First-principles data

Compound & Space group & System & Method & Remark & Result \\
\hline
bcc Fe & No. 229 & (110) face, 9.9 Å film & DFT-PBEsol & - & density of states within about 0.2 eV of the Fermi level 1.151 states/eV per atom; spin polarisation near the Fermi level 21.54 %; largest spin moment on one atom 2.431 μB \\
La₂Co₃ & No. 64 & (110) face, 8.5 Å film & DFT-PBEsol & - & density of states within about 0.2 eV of the Fermi level 1.014 states/eV per atom; spin polarisation near the Fermi level -38.99 %; largest spin moment on one atom 1.113 μB \\
SrAl₄ & No. 139 & (100) face, 6.6 Å film & DFT-PBEsol & - & density of states within about 0.2 eV of the Fermi level 0.510 states/eV per atom \\
ZrFePdSi2 & I-4m2 & (100) surface, 5.8 Å film & DFT-PBE & doubtful & density of states within about 0.2 eV of the Fermi level 0.916 states/eV per atom \\
NiRu & No. 123 & (110) face, 10.9 Å film & DFT-r2SCAN & - & density of states within about 0.2 eV of the Fermi level 1.364 states/eV per atom \\
CoCuAl & F-43m & (110) surface, 9.7 Å film & WC & - & density of states within about 0.2 eV of the Fermi level 0.829 states/eV per atom; largest spin moment on one atom 1.061 μB \\
Y₂Al₃SnSi & No. 8 & (010) face, 6.2 Å film & DFT-PBEsol & - & density of states within about 0.2 eV of the Fermi level 0.626 states/eV per atom \\
Ta2TiC3 & P-3m1 & - & DFT-r2SCAN & - & density of states within about 0.2 eV of the Fermi level 0.300 states/eV per atom \\
TaWSe4 & C2/m & sheet, 1 layer & DFT-PBE & - & density of states within about 0.2 eV of the Fermi level 0.555 states/eV per atom \\
VSiC₂ & No. 156 & (112̄0) face, 6.3 Å film & DFT-PBE & - & density of states within about 0.2 eV of the Fermi level 0.459 states/eV per atom \\
4H-Cu & P63/mmc & (0001) surface, 4.2 Å film & DFT-PBE & - & density of states within about 0.2 eV of the Fermi level 0.348 states/eV per atom \\
TaV₂W₃ & No. 65 & - & DFT (LDA) & - & density of states within about 0.2 eV of the Fermi level 0.763 states/eV per atom; shear modulus (Hill average) 98.47 GPa; Young's modulus (Hill average) 263.8 GPa \\
AuAl & - & (100) film, about 13 Å thick & DFT-r2SCAN & - & density of states within about 0.2 eV of the Fermi level 0.251 states/eV per atom \\
Cr₂SbTe & No. 187 & (112̄0) face, 4.0 Å film & DFT-PBEsol & - & density of states within about 0.2 eV of the Fermi level 0.608 states/eV per atom; spin polarisation near the Fermi level 16.01 %; largest spin moment on one atom 3.148 μB \\
Mn₂Fe₂Co & No. 8 & (010) face, 4.8 Å film & DFT-r2SCAN & - & density of states within about 0.2 eV of the Fermi level 0.807 states/eV per atom; spin polarisation near the Fermi level -47.31 %; largest spin moment on one atom 3.644 μB \\
bcc Au & - & (111) face, 8.6 Å film & DFT-PBE & - & density of states within about 0.2 eV of the Fermi level 0.390 states/eV per atom \\